Simulation summary

ordered Hf0.5Zr0.5Se2, 2D sheet, biaxial strain ε∥ = +2.4%
functional: HSE06@PBE
calculated smallest direct gap: 1.598 eV

rhombohedral Ga1 N2 Y1 in R-3m
functional: GW (G0W0@PBE)
calculated smallest direct gap: 2.446 eV